Crystal, Space group, Case, Functional, Remark, Result
monoclinic Cd₂Zn₄S₃Se₃, Pm, "neutral sulfur vacancy (site 2 of 3), relative to the pure elements, supercell of 24 atoms", optB88-vdW, doubtful: it includes the strain energy of another functional's geometry, E_f 3.07 eV
tetragonal BaIr₂Sn₂(100), P4/nmm, t_film = 9.1 Å, DFT-PBEsol, -, γ_surf 0.96 J m⁻²
SrMgPdSi2, I-4m2, "(100) surface, 6.3 Å film", DFT-r2SCAN, -, average DOS within approximately ±0.2 eV of the Fermi level 0.377 states/eV per atom
tetragonal Ti₂Ni₂CuAl₅(100), P4/mbm, t_film = 17.4 Å, DFT-r2SCAN, -, average nearest-neighbor distance 2.451 angstrom; slab thickness d between the centres of the outermost atoms 16.54 angstrom; shortest nearest-neighbor distance 2.305 angstrom
B4PAsSb2, R3m, "neutral As-on-Sb antisite (site 2 of 2), 32-atom cell", mBJ, -, calculated maximum bandgap in the neighbourhood of the Fermi energy 1.089 eV; calculated E_LUMO − E_HOMO 1.089 eV
tetragonal TaWGeSi₃, P4mm, "neutral silicon antisite on the germanium site, relative to the pure elements, supercell of 24 atoms", PET-OMAD-S (machine-learned potential), -, E_f -0.56 eV
MnCr3Pt12, Im-3m, -, DFT (LDA), -, magnetocrystalline anisotropy energy E_MCA (positive favors an easy axis) 0.000 meV/atom; K_u 0.000 MJ/m³; orbital magnetic moment of the most magnetic element 0.071 μB; excess enthalpy over a mechanical mixture of Pm3̄m MnPt₃ and Pm3̄m CrPt₃ 3.624 meV/atom; Voigt-Reuss-Hill Poisson ratio ν_VRH 0.323; polycrystalline longitudinal sound velocity 4.803 km s⁻¹
monoclinic WSSe, Pm, "atomically thin sheet, 4 ML", rVV10, -, hole effective mass m_h* harmonically averaged over directions 0.814 mₑ